Simulation summary

| compound | symmetry | functional | total energy with respect to the P3m1 structure [meV/atom] |
|---|---|---|---|
| 3C-SiC | F-43m | PET-OMAD-S (machine-learned potential) | -2.61 |